AlN(10-10) with each topmost Al capped by one NH2 and each topmost N by one H, etch step *Al + *NH2 + HCl(g) + H2O(g) → *Al-Cl + H2O(g) + NH3(g) (HCl turning NH2 into NH3, with H2O as the proton's relay), cell area 0.93 nm²; r2SCAN+rVV10; length of the new Al-Cl bond in the product 2.18 Å